- Sr2NiCu [P6_3/mmc, No. 194]: r²SCAN atomic volume 29.9 Å3/atom
- SrPt3As [P4mm, No. 99]: GGA-PBE atomic volume 19.8 Å3/atom